HSE06 run on Cs2K2BeSb2 (No. 166), lattice parameters set to Cs2K2BeAs2 values finished: calculated minimum direct band gap = 1.971 eV
r2SCAN run on AcBr2I (No. 63) finished: formation energy from the elements = -2.35 eV atom⁻¹
PET-MAD-S 1.6 (machine-learned potential) run on InAlSe2 (C2/c) finished: V/N = 27.2 Å³/atom
LDA run on zinc-blende PbTe finished: highest Γ-point phonon frequency of the simulation cell = 108.7 cm-1